Task: estimate the rev-vdW-DF2//r2SCAN+rVV10 result for the reaction [C5H7O2]* + Ru(cymene)(chd) → [C5H7O2]Ru(cymene)* + chd (Ru(cymene)(chd) = (1,3-cyclohexadiene)(p-cymene)ruthenium) at a full inhibitor layer of acetylacetone (enol) (bound by Hacac + NH2* → C5H7O2* + NH3; 3.4 per nm²), less one molecule per cell, on amorphous Si<sub>3</sub>N<sub>4</sub> with 4.3×10¹⁴ cm⁻² NH<sub>2</sub> and 4.3×10¹⁴ cm⁻² NH (1.16 nm² supercell) (remark: not checked against measurements; from a constrained structure, not a true saddle; its edge-sharing tetrahedra may be unusually reactive; one patch of a glass that a learned potential made; the products lie above the transition state; the slab has a lower form).
Answer: transition-state energy (relative to the separated reactants) 1.85 eV